First-principles data

ordered AlAs0.5Sb0.5 [P-4m2], -2% axial strain in the [110] direction; PET-MAD-S 1.6 (machine-learned potential); average volume per atom 26.0 Å³/atom